{"formula": "Ga8Ge", "sg": "Fmmm", "xc": "r2SCAN+rVV10", "E_f [eV/atom]": 0.12}
{"formula": "Sn5S6", "sg": "C2/m", "xc": "HSE06+D3", "E_f [eV/atom]": -0.41}
{"formula": "KNaBi2Ti4O12", "sg": "R3", "xc": "DFT (r2SCAN)", "E_f [eV/atom]": -2.65}
{"formula": "Ti4CuAg", "sg": "P4/mmm", "xc": "revTPSS", "E_f [eV/atom]": -0.09}